## Sn2PbSi (I-42d), +2% uniaxial strain along [110], other dimensions held
MACE-MPA-0 (machine-learned potential) results
strain-induced change in total energy: 1.764 meV/atom
longitudinal stress in uniaxial tension (+) or compression (−): 0.856 GPa

## Ca$_2$In$_2$S$_5$ (P-3m1), under biaxial strain of +1.6% in the (0001) plane
r2SCAN+D3(BJ) results
strain-induced change in total energy: 3.822 meV/atom
average in-plane normal stress (+ tensile, − compressive): 1.503 GPa

## Ge5Si2C (P3m1), -1.5% uniaxial strain along [11-20]
HSE06 hybrid DFT results
strain-induced change in total energy: 2.067 meV/atom
longitudinal stress in uniaxial tension (+) or compression (−): -2.308 GPa

## MoSTe (R3m), +2% biaxial strain in the (0001) plane
r2SCAN+rVV10 results
strain-induced change in total energy: 10.54 meV/atom
average in-plane normal stress (+ tensile, − compressive): 3.905 GPa